DFT results

When N on O's site near the interface of amorphous Al2O3 on amorphous InGaZn4O7 (1.0 Å into the amorphous InGaZn4O7 from interface 1, at a site bonded to 1 Al + 2 Ga + 1 Zn) is calculated with r2SCAN (remark: one site in one model; the glass itself may hold the carrier; includes a wider rearrangement of the stack; the same calculation in HSE06 missed its lab check), the defect level (+2/-1) above E_V of a-InGaZn₄O₇ is 0.43 eV.